Simulation summary

## Cs2ZnF5 in P4/mmm, neutral Cs vacancy, 32-atom cell, from the pure elements
HSE06 results
remark: doubtful: it includes the strain energy of another functional's geometry
defect formation enthalpy ΔHf: 7.11 eV

## NbWS3Se in #6, neutral W vacancy, 36-atom cell, chemical potentials of the pure elements
HSE06+D3(BJ) results
remark: doubtful: it includes the strain energy of another functional's geometry
defect formation enthalpy ΔHf: 6.20 eV

## CoPd2Ni9 in #123, neutral Pd vacancy, 48-atom cell, chemical potentials of the pure elements
r2SCAN+rVV10 results
remark: doubtful: it includes the strain energy of another functional's geometry
defect formation enthalpy ΔHf: 1.93 eV

## TiPt3SSe7 in #8, neutral Pt vacancy (site 2 of 3), 24-atom cell, chemical potentials of the pure elements
rVV10 results
remark: doubtful: it relaxed to a cell whose proportions differ from the given one's by over 8%
defect formation enthalpy ΔHf: 2.59 eV

## Ta4InC2As in #187, neutral In-on-As antisite, 32-atom cell, chemical potentials of the pure elements
PBEsol results
defect formation enthalpy ΔHf: 1.99 eV

## Pt4Ni3 in #146, neutral Ni vacancy, supercell size: 28 atoms, chemical potential limit: Pt-rich
PET-OMat-S (machine-learned potential) results
defect formation enthalpy ΔHf: 0.96 eV

## TaW4S9Te in #160, neutral W vacancy (site 1 of 4), 45-atom cell, chemical potentials of the pure elements
PET-MAD-S 1.6 (machine-learned potential) results
remark: doubtful: it includes the strain energy of another functional's geometry
defect formation enthalpy ΔHf: 5.65 eV

## CdSnS2 in #123, neutral Cd interstitial, 32-atom cell, chemical potentials of the pure elements
r2SCAN+rVV10 results
defect formation enthalpy ΔHf: 2.20 eV